Calculated properties

r2SCAN+SOC gives monoclinic Y₂WO₁₀Te₂ in C2/c a band gap Eg including spin-orbit coupling (r2SCAN) of 3.59 eV.

DFT-r2SCAN gives orthorhombic ZnAu₂La₆ in Immm a volume per atom of 31 Å3/atom.

DFT-r2SCAN predicts that monoclinic Ga₇Zr₃ in C2/m has a real dielectric function ε1(633 nm) of 5.4 and an imaginary dielectric function ε2(633 nm) of 25.

DFT-r2SCAN gives monoclinic Zn₁₁AuMg in C2/m an imaginary part of the interband dielectric function at 0.5 eV of 152, an imaginary part of the interband dielectric function at 0.75 eV of 96, an imaginary part of the interband dielectric function at 1 eV of 65, an imaginary part of the interband dielectric function at 1.25 eV of 46, an imaginary part of the interband dielectric function at 1.5 eV of 40 and an imaginary part of the interband dielectric function at 2 eV of 30.

DFT-r2SCAN gives monoclinic Li₃As₁₁ in Cm a closest As–As contact distance of 2.41 Å and a nearest-neighbour bond length d(Li–As) of 2.59 Å.

r2SCAN+U gives triclinic Ni₃Na₃AsO₈ in P-1 an electron occupation of the 3d subshell per nickel atom of 8.1, an occupied Ni 3d band center relative to the valence band maximum of -3.43 eV, an electron occupation of the 4s subshell per arsenic atom of 0.7, an occupied As 4s band center relative to the valence band maximum of -9.74 eV, an electron occupation of the 4p subshell per arsenic atom of 1.1 and an occupied As 4p band center relative to the valence band maximum of -6.03 eV.

r2SCAN+SOC predicts that triclinic C₉H₁₁CdCl₂NO₆ in P-1 has a valence-band spin splitting of 0.00 meV, a valence-band spin-splitting coefficient α of 0.00 eV Å, a conduction-band spin splitting of 0.00 meV and a linear spin-splitting coefficient of the conduction band of 0.00 eV Å.

r2SCAN+rVV10 gives the 121Sb Mössbauer resonance in tetragonal Pd₂BaSb₂ in I4/mmm a δ(Sb) relative to InSb of 0.55 mm/s, an eQV_zz(Sb) of -9.45 mm/s, a Vzz(Sb) of 21.5 ×10²¹ V/m² and an asymmetry parameter of the electric field gradient at Sb of 0.00.

DFT-r2SCAN gives tetragonal PdRuLaGe₂ in I-4m2 a C11 of 204 GPa, a C12 of 90.2 GPa, a C13 of 88.5 GPa, a C33 of 153 GPa, a C44 of 76.8 GPa and a C66 of 91.7 GPa.

DFT-r2SCAN predicts that Cu3AsO4 in P-43m has a nearest-neighbour bond length d(As–O) of 1.72 Å and a nearest-neighbour bond length d(Cu–O) of 2.08 Å.

DFT-r2SCAN gives tetragonal Ga₃ZnPt₄La₂ in P-4m2 a magnitude of CQ(Zn) of 0.611 MHz and a highest-frequency Zn NQR line of 0.183 MHz.

r2SCAN+U predicts that monoclinic RhNiCa₂O₆ in C2/m has a C44 of 45.4 GPa, a C55 of 70.2 GPa, a C66 of 22.9 GPa, a C15 of -7.0 GPa, a C25 of -11.5 GPa and a C35 of -21.9 GPa.

r2SCAN+U gives NaMn3V4O12 in C2/m a real dielectric function ε1(633 nm) of 1.5 and an imaginary dielectric function ε2(633 nm) of 3.6.

DFT-r2SCAN predicts that monoclinic ZnCuPd in P2₁/m has a DOS at EF of 0.34 per eV per atom.

DFT-r2SCAN predicts that Ca3La2 in R-3m has a slope of ln(magnetic moment) vs. ln(volume) of 0.96 and a B of 20.0 GPa.

r2SCAN+rVV10 predicts that monoclinic C₆H₆OS₄ in Cc has a C11 of 23.2 GPa, a C12 of 8.0 GPa, a C13 of 7.7 GPa, a C22 of 14.8 GPa, a C23 of 8.4 GPa and a C33 of 22.8 GPa.